Q: What does r²SCAN give for oxygen vacancy in amorphous indium–gallium–zinc oxide (In:Ga:Zn atomic ratio 2:3:1) (174-atom supercell, sample 4, E_F at the CBM, referenced to ½O₂) (remark: a learned potential made the glass; not checked against measurements; corrected for the glass's own relaxation)?
A: The formation plus migration energy for long-range diffusion, from the lowest-energy site, charge state +2 is 3.33 eV.

Q: What does DD-PBE0 give for amorphous indium gallium oxide (In:Ga = 3:1 in atomic ratio) with interstitial hydrogen (180-atom supercell, sample 1, E_F at the CBM, referenced to ½H₂) (remark: a learned potential made the glass; the activation energy is too high, to judge by measurements)?
A: The formation plus migration energy for long-range diffusion, from the lowest-energy site, charge state +1 is 0.22 eV.

Q: What does DD-PBE0 give for a-In-Ga-Zn-O (In:Ga:Zn = 1:3:2) containing an H_i defect (168-atom supercell, sample 6, E_F at the CBM, referenced to ½H₂) (remark: a learned potential made the glass; the activation energy is too high, to judge by measurements)?
A: The formation plus migration energy for long-range diffusion, from the lowest-energy site, charge state +1 is 1.18 eV.

Task: estimate the r²SCAN result for a-In-Ga-Zn-O (In:Ga:Zn = 3:1:1) containing an H_i defect (168-atom supercell, sample 3, E_F at the CBM, referenced to ½H₂) (remark: a learned potential made the glass; the activation energy is too high, to judge by measurements; corrected for the glass's own relaxation).
Answer: formation plus migration energy for long-range diffusion, from the lowest-energy site, charge state +1 -0.14 eV

Task: estimate the DD-PBE0 result for a-In-Ga-Zn-O (In:Ga:Zn = 5:1:6) containing an H_i defect (162-atom supercell, sample 4, E_F at the CBM, referenced to ½H₂) (remark: a learned potential made the glass; the activation energy is too high, to judge by measurements).
Answer: formation plus migration energy for long-range diffusion, from the lowest-energy site, charge state +1 0.40 eV

Q: What does HSE give for oxygen vacancy in amorphous In–Zn–O (In:Zn = 5:1) (mean over samples, E_F = E_c, versus ½O₂) (remark: a learned potential made the glass; not checked against measurements)?
A: The formation plus migration energy for long-range diffusion, from the lowest-energy site, charge state +2 is 2.21 eV.

Q: What does HSE give for an O vacancy in amorphous InGaZnO4 of low density (5.24 g/cm³) (mean over samples, Fermi level at the conduction band minimum, against ½O2) (remark: a learned potential made the glass; not checked against measurements)?
A: The formation plus migration energy for long-range diffusion, from the lowest-energy site, charge state +2 is 4.08 eV.

Task: estimate the r²SCAN result for an O vacancy in amorphous Ga-Zn oxide (Ga:Zn = 1:5) (150-atom sample no. 2, Fermi level at the conduction band minimum, against ½O2) (remark: a learned potential made the glass; not checked against measurements).
Answer: formation plus migration energy for long-range diffusion, from the lowest-energy site, charge state +2 4.04 eV

Task: estimate the DD-PBE0 result for oxygen vacancy in amorphous Ga–Zn–O (Ga:Zn = 2:1) (168-atom supercell, sample 5, E_F at the CBM, referenced to ½O₂) (remark: a learned potential made the glass; not checked against measurements; a lower path may be missing).
Answer: formation plus migration energy for long-range diffusion, from the lowest-energy site, charge state +2 6.10 eV

Task: estimate the HSE06 (relaxed in HSE06) result for a-In-Ga-Zn-O (In:Ga:Zn = 3:2:1) containing an H_i defect (mean over samples, E_F = E_c, versus ½H₂) (remark: a learned potential made the glass; the activation energy is too high, to judge by measurements).
Answer: formation plus migration energy for long-range diffusion, from the lowest-energy site, charge state +1 0.17 eV

Q: What does HISS give for oxygen vacancy in amorphous Ga–Zn–O (Ga:Zn = 5:1) (174-atom supercell, sample 1, E_F at the CBM, referenced to ½O₂) (remark: a learned potential made the glass; not checked against measurements; corrected for the glass's own relaxation; a lower path may be missing)?
A: The formation plus migration energy for long-range diffusion, from the lowest-energy site, charge state +2 is 6.31 eV.

Q: What does r²SCAN give for oxygen vacancy in amorphous In–Zn–O (In:Zn = 2:1) (168-atom supercell, sample 6, E_F at the CBM, referenced to ½O₂) (remark: a learned potential made the glass; not checked against measurements)?
A: The formation plus migration energy for long-range diffusion, from the lowest-energy site, charge state +2 is 2.43 eV.